Simulation summary

CrP<sub>2</sub>Se<sub>6</sub> (space group R3, no. 146) by r2SCAN+rVV10 => percent expansion of the a axis for 1% volume expansion 0.17, percent c-axis strain at 1% volumetric strain 0.67
alpha-MnAs (space group P63/mmc) by r2SCAN meta-GGA => percent expansion of the a axis for 1% volume expansion 0.28, percent c-axis strain at 1% volumetric strain 0.43
low-temperature phase MnBi (space group P63/mmc) by r2SCAN meta-GGA => percent expansion of the a axis for 1% volume expansion 0.22, percent c-axis strain at 1% volumetric strain 0.55
Zn2Sn3O8 (space group C2/m) by r2SCAN meta-GGA => percent expansion of the a axis for 1% volume expansion 0.58, Δb/b (%) per 1% ΔV/V 0.17, percent c-axis strain at 1% volumetric strain 0.17
Ga<sub>2</sub>Ho<sub>3</sub>Mn<sub>3</sub>Si (space group P-62m, no. 189) by r2SCAN meta-GGA => percent expansion of the a axis for 1% volume expansion 0.36, percent c-axis strain at 1% volumetric strain 0.29
AlAuCa (space group Pnma, no. 62) by r2SCAN meta-GGA => percent expansion of the a axis for 1% volume expansion 0.35, Δb/b (%) per 1% ΔV/V 0.29, percent c-axis strain at 1% volumetric strain 0.36
Sr<sub>2</sub>B<sub>2</sub>O<sub>5</sub> (distrontium diborate) (space group P2<sub>1</sub>/c, no. 14) by r2SCAN meta-GGA => percent expansion of the a axis for 1% volume expansion 0.30, Δb/b (%) per 1% ΔV/V 0.24, percent c-axis strain at 1% volumetric strain 0.44
VBe12 (space group I4/mmm) by r2SCAN meta-GGA => percent expansion of the a axis for 1% volume expansion 0.32, percent c-axis strain at 1% volumetric strain 0.35
BaGe<sub>3</sub>Pt (space group I4mm, no. 107) by r2SCAN meta-GGA => percent expansion of the a axis for 1% volume expansion 0.33, percent c-axis strain at 1% volumetric strain 0.33
BiO<sub>12</sub>Sc<sub>6</sub> (space group R-3, no. 148) by r2SCAN meta-GGA => percent expansion of the a axis for 1% volume expansion 0.33, percent c-axis strain at 1% volumetric strain 0.34
eta2-AlCu by r2SCAN meta-GGA => percent expansion of the a axis for 1% volume expansion 0.38, Δb/b (%) per 1% ΔV/V 0.30, percent c-axis strain at 1% volumetric strain 0.40
black dioptase (copper(II) metasilicate) by r2SCAN meta-GGA => percent expansion of the a axis for 1% volume expansion 0.29, percent c-axis strain at 1% volumetric strain 0.42